First-principles data

I-covered Si(100) at 10.2 I atoms/nm², starting from the clean p(2×2) buckled-dimer surface, reaction 1/2 I2(g) → I(surface), cell area 1.18 nm² | r2SCAN+rVV10 (remark: this method missed its lab check on metals; a rebuilt layer, which a real surface needn't reach) | cumulative average reaction energy up to this coverage, starting from zero: -1.32 eV | mean reaction energy between 8.5 nm⁻² and this coverage: -0.59 eV
surface-hydroxylated α-Al$_{2}$O$_{3}$(0001) with bridge-bonded OH at an areal density of 15.3 nm⁻², band of the bend of OH bonded to two Al (2 modes per cell) at the reacting site after the step O-H* + O-SiMe2(NMe2)* → (O)2SiMe2* + HNMe2 (earlier: SiMe2(NMe2)2 binds at O-H and loses NMe2 as HNMe2), simulation cell of 1.4 nm² | DFT-PBEsol (remark: not checked against measurements; the product may have lower forms; less sure, as it couples to atoms that were held; rough, from few k-points) | integrated IR absorption intensity per cell, summed over both in-plane polarisations: 620 km/mol
amorphous Ga-Zn oxide (Ga:Zn = 2:1), O atom (bonded to 3 Ga and 1 Zn; to 3 Ga without the defect; 2.14 Å from the defect) at an O vacancy (charge +2; the missing O was bonded to 2 Ga and 1 Zn; nearest metals Ga at 1.9 Å, Ga at 2.2 Å, Zn at 2.5 Å, Ga at 3.4 Å and Ga at 3.5 Å) | HSE06 on r2SCAN geometries (remark: such values missed their lab check; a learned potential made the glass) | electric quadrupole coupling constant C_Q of the O-17 nucleus: 2.46 MHz
amorphous InGaZnO_x (In/Ga/Zn molar ratio 1/4/1), O atom (neighbours Ga at 1.83 Å (which has 4 O), Ga at 1.88 Å (5 O), In at 2.14 Å (5 O)), pristine structure from quench run 2, 1 eV line broadening, absolute energy scale set by the measured peak of ZnO | r2SCAN with half a core hole (remark: such values missed their lab check; a learned potential made the glass) | O K-edge NEXAFS peak position (5th of 5): 544.9 eV
C$_{2}$H$_{5}$ loss from Zn(C$_{2}$H$_{5}$)$_{2}$* to give Zn(C$_{2}$H$_{5}$)* and C$_{2}$H$_{5}$* on Ru(0001) with a pre-existing adlayer of 4.9 C$_{2}$H$_{5}$ per nm², A = 1.02 nm² | harmonic transition-state theory on rev-vdW-DF2 (remark: this method missed its lab check on clean surfaces' barriers; an adsorbed state may be short-lived; the layer has a lower arrangement that the search missed; the search may have missed a lower arrangement of the layer; no saddle, as the path falls straight to the products; may be too fast, as any rise to the separated fragments isn't counted) | decadic logarithm of the forward rate coefficient in s⁻¹ at 200 °C: 11.2 | decadic logarithm of the forward rate coefficient in s⁻¹ at 300 °C: 11.4 | decadic logarithm of the forward rate coefficient in s⁻¹ at 400 °C: 11.6
β-Si$_{3}$N$_{4}$(0001) (NH$_{2}$: 6.0/nm², NH: 6.0/nm²), reaction N-SiH2Me* + NH3 → N-SiHMe(NH2)* + H2 (co-reactant's ligand exchange; following N-H* + SiH3Me → N-SiH2Me* + H2; the grafted Si is bonded to one NH of the surface), simulation cell of area 1.50 nm² | rev-vdW-DF2//r2SCAN+rVV10 (remark: not checked against measurements) | pre-reaction adsorption energy (negative = energetically favorable): -0.26 eV | ΔE$_{rxn}$ (separated reactants → separated products): -0.44 eV | overall reaction energy at the most favourable site found (isolated reactants → isolated products): -0.52 eV | reaction energy ΔE from non-interacting reactants to adsorbed products, desorption not included: -0.50 eV | energy of desorption of the volatile reaction product: 0.06 eV
bare, unpassivated (10$\bar{1}$0) GaN, F atom (bonded to Ga of the surface; F-surface Ga 1.78 Å) of reacted SF6 (split into F3S (on N), F (on N) and 2 × F (on Ga)), adsorption density 1.01 nm⁻² | r2SCAN ΔSCF on r2SCAN+rVV10 geometries (remark: not checked against measurements; other products may be lower) | E$_{B}$(F 1s) − E$_{B}$(F 1s, F bonded to S in SF$_{6}$ gas): -6.25 eV | F 1s CLS in the initial-state approximation, relative to F bonded to S in isolated SF$_{6}$ molecules: -3.77 eV | final-state term of ΔBE(F 1s) vs. gas-phase SF$_{6}$ (reference F bonded to S): -2.48 eV
gallium zinc oxide (amorphous, 1 Ga per 5 Zn), Zn atom (bonded to 4 O; 3.90 Å from the defect) at an O vacancy (charge +2; the missing O was bonded to 1 Ga and 3 Zn; nearest metals Zn at 2.3 Å, Zn at 2.4 Å, Zn at 2.5 Å, Ga at 3.1 Å and Zn at 3.4 Å) | DFT-r2SCAN (remark: not checked against measurements; a learned potential made the glass; includes a lasting rearrangement of the glass; without the cell's charged background, about 0.2 eV higher per unit of positive charge; with the core hole its sign may differ) | Zn 1s BE shift (initial state only) vs. mean Zn BE of the defect-free film: 0.19 eV | initial-state ΔBE(Zn 1s) vs. the same atom without the defect: -0.11 eV
adsorbed NH$_{2}$ on Rh(211) with preadsorbed NH at 9.4 per nm², A = 1.07 nm² | rev-vdW-DF2 (remark: this method missed its lab check on clean surfaces) | reaction energy of formation from gaseous NH$_{3}$ and gaseous H$_{2}$: -0.11 eV | ΔE$_{ads}$ relative to the clean surface (positive = weaker adsorption): 0.88 eV
an SnS-type monolayer of PbTe, relaxed from a polar start | DFT-r2SCAN (remark: not checked against measurements; it has no polar well) | a$_{armchair}$: 4.631 Å | a$_{zigzag}$: 4.632 Å | thickness between the outermost atomic planes: 3.26 Å | ferroelectric displacement of the metal atoms in the armchair direction: 0.002 Å
hafnium disilicide (HfSi$_{2}$) [Cmcm], freestanding [100]-oriented nanowire, 0.58 nm in diameter,, wire stoichiometry Hf$_{2}$Si$_{4}$, 6 atoms in the 1D unit cell | RPBE on rescaled r2SCAN geometries | density of states at the Fermi level: 0.729 states/(eV atom)
amorphous InGaZnO_x (In/Ga/Zn molar ratio 1/1/4), O atom (neighbours Zn at 1.94 Å (which has 4 O), Ga at 1.99 Å (4 O), Zn at 2.09 Å (4 O), In at 2.16 Å (5 O); 2.35 Å from the defect) at an O vacancy holding one H (charge +1; as H on metal; the missing O was bonded to 2 Ga and 2 Zn; nearest metals Ga at 1.8 Å, Ga at 1.9 Å, Zn at 2.5 Å, Zn at 2.7 Å and Zn at 3.3 Å) | LAK on r2SCAN geometries (remark: such values missed their lab check; a learned potential made the glass; includes a lasting rearrangement of the glass) | electric quadrupole coupling constant C_Q of the O-17 nucleus: 2.24 MHz | quadrupolar asymmetry: 0.74